Compound; Space group; System; Theory; Remark; Result
ReMoSe₄; P6̄m2; -; LDA; -; density of states within about 0.2 eV of the Fermi level 0.548 states/eV per atom
TiZrHf₂O₈; Pm; under biaxial strain of +4.5% in the (010) plane, other dimensions fixed; PBEsol; -; mean in-plane stress, positive in tension 14.91 GPa
SnPdTi; F4̄3m; lattice parameters set to HfPdSn values; PBEsol; -; "mean distance to the nearest neighbour 2.718 Å; mean distance from the Ti site to its 4 nearest neighbours 2.718 Å"
Cd₆S₃Se₂Te; Cm; -0.5% [001] uniaxial strain; Stillinger-Weber (force field); -; volume 27.1 Å³ per atom
NbInBa₄O₈; C2/m; under biaxial strain of +3% in the (100) plane, other dimensions fixed; r2SCAN; doubtful; mean electron effective mass 2.08 electron masses
La2ZnVO6; P4/mmm; -; PBEsol; -; "density 6.963 g/cm³; mean distance to the nearest neighbour 2.053 Å; lattice constant a 3.844 Å; lattice constant c 7.910 Å; mean distance from the Zn site to its 6 nearest neighbours 1.974 Å"
forsterite (Mg2SiO4); Pnma; at 4.5 GPa; PBEsol; -; "longest distance from Mg to its first shell of neighbours 2.178 Å; change in volume -3.281 %"
YAlO3; R-3c; +1.12% shear strain between [0001] and [1-100]; HSE06@PBE; -; computed band gap 6.95 eV
SnIn₂ZnO₆; P6̄m2; pressurized to 1.5 GPa; PBE; -; computed band gap 0.00 eV
BiGaInF; P6₃mc; -; PBE+D3(BJ); -; "density 6.147 g/cm³; mean distance to the nearest neighbour 2.620 Å; lattice constant a 4.393 Å; lattice constant c 13.34 Å; mean distance from the F site to its 3 nearest neighbours 2.537 Å"
WMoSe4; C2/m; -4.5% uniaxial strain along [010], other dimensions held; PBE+D3(BJ); doubtful; mean electron effective mass 0.43 electron masses
SnZrWSe6; P3m1; -; PET-OMat-S (machine-learned potential); doubtful: it includes the strain energy of another functional's geometry; formation energy -0.57 eV per atom
In₂Sc₃N₅; I4/mmm; (001) in-plane biaxial strain of -1%; PBEsol; -; lowest optical phonon at the zone centre (negative if imaginary) 102.7 cm⁻¹
Co₃RuGeSi₃; R3; -; PBEsol; -; volume 11.5 Å³ per atom
L12 Al₃Y; -; -; optB88-vdW; -; volume 19.4 Å³ per atom
NbRu2Al; Fm-3m; at 3 GPa; PBE; -; density of states within about 0.2 eV of the Fermi level 0.079 states/eV per atom